First-principles data

We ran r²SCAN+rVV10 on the etch step (*O)2Si(OH)2 + H2O(g) → (*O)Si(OH)3 + *OH (H2O breaking the Si-O back bond; once the site has reacted with 1 H2O) on OH-terminated amorphous SiO$_{2}$ (4.1 OH nm⁻²) (initial d(Si-O) = 1.62, 1.63, 1.63, 1.64 Å at the reacting Si, 1.63 Å bond broken, cell area 1.45 nm²) (remark: one patch of a glass that a learned potential made; one site of one small amorphous model; the surface is metastable, as it has a lower form) and found that its product Si-O bond length (new bond) is 1.65 angstrom and its product O-H bond length (new bond) is 0.98 angstrom.